Formula & Method & Zero-point energy change on adsorption [eV] & Net Bader charge on the adsorbate [e] & Work function change on adsorption (one adsorbate per 1.01 nm²) [eV] & Highest harmonic wavenumber of the adsorbate [cm-1] \\
\hline
CO2 adsorbed on Al/Rh-terminated RhAl(110) & rev-vdW-DF2 & -0.01 & -1.31 & 0.40 & 1305 \\